Simulation summary

When a surface Zn atom (bonded to 3 O, and to F of the adsorbate; 1.2 Å below the adsorbate-free surface's top heavy atom) beside reacted MoF6 (turned into F6MoO (with O from the slab, on In and Zn)) on amorphous InGaZnO4 with a surface OH density of 6.9 nm⁻² (0.86 nm⁻² coverage) is calculated with r2SCAN+rVV10 (remark: one small patch, and a learned potential made the glass; the surface is metastable, as it has a lower form; other products may be lower), the min. Zn-O bond distance is 1.83 angstrom, the longest Zn-O bond distance is 2.23 angstrom and the Zn–F bond length to the adsorbate is 2.06 angstrom.

When a surface Zn atom (bonded to 4 O; 1.2 Å below the adsorbate-free surface's top heavy atom; one of 4 alike) beside reacted SiMe3Cl (split into C3H9Si (on O) and Cl (on Zn)) on hydroxylated (0001) slab of wurtzite ZnO (bridging OH: 5.6 nm⁻²) (0.92 nm⁻² coverage) is calculated with r2SCAN+rVV10 (remark: the slab has an unscreened polarization field; other products may be lower), the min. Zn-O bond distance is 1.98 angstrom and the longest Zn-O bond distance is 2.13 angstrom.